Calculated properties

CaZn2O3 (space group Pmmn) by r2SCAN => me* 0.31 m0
C8H4N2O2 (space group P21/c) by LDA => me* 3.00 m0
AlSiO3 (space group P-31m) by SCAN (remark: doubtful) => me* 2.43 m0
MgCd2SSe2 (space group P3m1) by BEEF-vdW (remark: doubtful: the gap is so narrow that the bands may be inverted) => me* 0.20 m0
C4Cl3CoO4Si (space group R3), +0.75% axial strain in the [11-20] direction by rVV10 => me* 3.55 m0
ordered AuAl0.5Ga0.5Se2 (space group I-4) by HLE17 => me* 0.08 m0
LiNbFeSn (space group F-43m) by MS2 => me* 0.44 m0
SrAg2SiS3Se (space group P1) by TPSS => me* 0.25 m0
C6H8N2O2 (space group P21/c), external pressure of 2 GPa by optB86b-vdW => me* 2.42 m0
HfZrSeO5 (space group Pm), -1.5% axial strain in the [010] direction by HSE06+D3 (remark: doubtful: the differences between the cells may be largely numerical noise or rounding) => me* 0.57 m0
Ta3NbSn2S12 (space group P1) by PBEsol (remark: doubtful) => me* 0.93 m0
B2O3-I, -1.5% axial strain in the [0001] direction by LDA => me* 1.69 m0
ordered MgTe0.2Se0.8 (space group Immm), (100) in-plane biaxial strain of +2% by mTASK => me* 0.35 m0
ordered In0.5Al1.5S0.5Te2.5 (space group Cm), external pressure of 3 GPa by r2SCAN+rVV10 (remark: doubtful) => me* 0.25 m0
Li2O (space group Pnma), -0.75% axial strain in the [001] direction by PBEsol (remark: doubtful: the differences between the cells may be largely numerical noise or rounding) => me* 0.80 m0
Ba3ZrTi2O9 (space group Amm2), (001) in-plane biaxial strain of +0.5% by PBEsol => me* 0.68 m0
C6H6BrN (space group P21/m), external pressure of 6 GPa by PBEsol+D3 => me* 2.63 m0
K4Au2PBi (space group Amm2), +1% axial strain in the [100] direction by r2SCAN => me* 0.40 m0
InBN2 (space group P3m1) by PBEsol+SOC => me* 0.18 m0
Cs2Cu2ZrTe4 (space group C222) by r2SCAN => me* 0.61 m0
NaSb3O4Br2 (space group Amm2) by LDA => me* 0.58 m0
C10H22MgN4O16P4 (space group P-1) by HSE06+D3(BJ) (remark: doubtful) => me* 6.25 m0
MgLa2O4 (space group Cmce), lattice parameters set to MgIn2O4 values by r2SCAN => me* 0.69 m0
YScGaN3 (space group Imm2), at 10 GPa by r2SCAN => me* 0.37 m0